- BaLa$_{2}$GeTe$_{2}$ (P$\bar{3}$m1): HSE06 formation energy -1.6 eV per atom
- Sr$_{3}$LaFe$_{2}$Mo$_{2}$O$_{12}$ (P$\bar{4}$): r²SCAN formation energy -2.6 eV per atom
- Sb$_{2}$Te$_{2}$Se (P$\bar{3}$m1): r2SCAN+rVV10 formation energy -0.2 eV per atom
- NbGaSn2 (I-42d): r2SCAN+rVV10 formation energy 0.4 eV per atom
- AlVO3 (R3c): r2SCAN+U formation energy -2.9 eV per atom
- strontium indate (Cmcm): r²SCAN formation energy -2.2 eV per atom
- lead telluride (P6$_{3}$/mmc): r2SCAN+rVV10 formation energy -0.5 eV per atom; vs experiment: PbTe (altaite, Fm-3m): formation enthalpy = -70.91 kJ/mol (298 K)
- YScSi$_{2}$O$_{4}$N$_{2}$ (C2/c): r²SCAN formation energy -2.9 eV per atom
- CaGa2O4 (Pna21): r²SCAN formation energy -2.5 eV per atom
- barium monofluorophosphate (Pnma): r²SCAN formation energy -3.1 eV per atom
- ilmenite-type lithium metaarsenate: r2SCAN+U formation energy -1.8 eV per atom
- Li$_{3}$YN$_{2}$ (Ia$\bar{3}$): r²SCAN formation energy -0.9 eV per atom
- Ti$_{2}$Pd$_{2}$In (P4/mbm): r²SCAN formation energy -0.5 eV per atom
- NaVO3 (Amm2): r2SCAN+U formation energy -2.3 eV per atom; vs experiment: NaVO3 (monoclinic, C2/c): formation enthalpy = -1147 kJ/mol (298 K)
- Os$_{5}$Al$_{3}$ (P4/mmm): r²SCAN formation energy -0.2 eV per atom
- B20 RuGe: r²SCAN formation energy -0.3 eV per atom
- CaYHf2N4 (Imma): r²SCAN formation energy -1.9 eV per atom
- 9R-barium metasilicate: r²SCAN formation energy -3.0 eV per atom; vs experiment: BaSiO3 (P212121): formation enthalpy = -1618 kJ/mol, or -3.3539 eV/atom (298 K)
- Gd2FeOsB4 (P21/m): r²SCAN formation energy -0.5 eV per atom
- MgCuAl$_{4}$ (P4/mmm), spin polarization neglected: r²SCAN formation energy -0.1 eV per atom
- Rb5AlO4 (Pca21): r²SCAN formation energy -1.8 eV per atom
- alpha-Li$_{3}$CrF$_{6}$: r2SCAN+U formation energy -3.2 eV per atom
- BiSbAsTe3SI (R3m): rev-vdW-DF2 formation energy -0.2 eV per atom
- V$_{8}$O$_{8}$(CO$_{2}$)F$_{8}$ (P$\bar{1}$): r2SCAN+U formation energy -2.7 eV per atom
- Li$_{2}$InIrS$_{4}$ (R$\bar{3}$m): r2SCANh formation energy -1.0 eV per atom
- Bi$_{2}$SnTe$_{4}$ (R$\bar{3}$m): r2SCAN+rVV10 formation energy -0.3 eV per atom; vs experiment: formation enthalpy = -170.5 kJ/mol (298 K, EMF)
- cesium iodate (R3m): r²SCAN formation energy -1.0 eV per atom; vs experiment: CsIO3 (phase not stated): formation enthalpy = -525.9 kJ/mol, or -1.09 eV/atom (298 K)
- L10 PdZn: r²SCAN formation energy -0.6 eV per atom
- Ti$_{4}$B$_{2}$N$_{3}$ (P$\bar{3}$m1): r²SCAN formation energy -1.6 eV per atom
- Sr3Pt3P8 (I-43m): r²SCAN formation energy -0.9 eV per atom
- CdNiPt$_{2}$O$_{6}$ (Cmmm): r2SCAN+U formation energy -1.0 eV per atom
- Gd$_{3}$PS$_{3}$ (Pm$\bar{3}$m): r²SCAN formation energy -2.1 eV per atom